Within HSE12s, NbW3SSe7 (P3m1, no. 156) (at 4.5 GPa) is found to have an electronic density of states near the Fermi level (within about 0.4 eV) of 0.181 states/eV per atom. Within PBEsol+SOC, AcCuF6 (R-3m) (remark: not the ground state) is found to have a magnetization M of 0.25 μ_B/atom.